DFT results

* SrCuGa<sub>6</sub> (P4/mmm): r2SCAN+rVV10 D(E) averaged from about 0.4 eV below to about 0.4 eV above E<sub>F</sub> 0.234 states/eV per atom
* MgGa<sub>12</sub> (Im-3): DFT-PBEsol D(E) averaged from about 0.4 eV below to about 0.4 eV above E<sub>F</sub> 0.391 states/eV per atom